Simulation summary

Crystal & Space group & Theory & Result \\
\hline
Y3CuGe2 & Pnma & DFT (r2SCAN) & ρλ along the worst axis 86.6 ×10⁻¹⁶ Ω m² \\
NbAgGa2 & P4/mmm & DFT (r2SCAN) & ρλ along the worst axis 18.6 ×10⁻¹⁶ Ω m² \\
monoclinic Ca₃Pd₄Ga₇ & C2/m & DFT (r2SCAN) & ρλ along the worst axis 31.0 ×10⁻¹⁶ Ω m² \\
orthorhombic YScZn₄ & Immm & DFT (r2SCAN) & ρλ along the worst axis 15.6 ×10⁻¹⁶ Ω m² \\
tetragonal ordered BaIn₂Ga₀.₅Al₁.₅ & P-4m2 & DFT (r2SCAN) & ρλ along the worst axis 88.8 ×10⁻¹⁶ Ω m² \\
hexagonal Au₂Zn₃Sn₂ & P6₃/mmc & DFT (r2SCAN) & ρλ along the worst axis 14.4 ×10⁻¹⁶ Ω m² \\
monoclinic La₂Mg₃Ga₂ & C2/m & DFT (r2SCAN) & ρλ along the worst axis 32.4 ×10⁻¹⁶ Ω m² \\
Co2Ni5Pd & Pbam & DFT (r2SCAN) & ρλ along the worst axis 7.26 ×10⁻¹⁶ Ω m²; charge-current spin polarization P_j 57 % \\
tetragonal Ta₄Nb₃Sn & P4/mmm & DFT (r2SCAN) & ρλ along the worst axis 10.3 ×10⁻¹⁶ Ω m² \\
orthorhombic TbPtGa & Pnma & DFT (r2SCAN) & ρλ along the worst axis 22.8 ×10⁻¹⁶ Ω m² \\
orthorhombic ZrW₆Mo₅ & Immm & DFT (r2SCAN) & ρλ along the worst axis 11.7 ×10⁻¹⁶ Ω m² \\
W2GaSi3 & P4mm & DFT (r2SCAN) & ρλ along the worst axis 43.3 ×10⁻¹⁶ Ω m² \\